Calculated properties

Q: What does DFT (PBEsol) give for a (110) slab of Heusler AlCo2Zr (6.4 Å thick layer) (remark: doubtful)?
A: The density of states within about 0.2 eV of the Fermi level is 0.713 states/eV per atom.